First-principles data

crystal; symmetry; theory; band gap pressure coefficient [meV/GPa]; calculated band-gap deformation potential dE_g/d ln V [eV]; calculated hydrostatic deformation potential of the lowest direct gap (dE/d ln V) [eV]; d ln μ/d ln V of the magnetic moment μ; bulk modulus −V(∂P/∂V) [GPa]
C13H9CoN5O5; No. 15; r2SCAN+rVV10; -29.3; 0.73; 0.74; -0.02; 25.1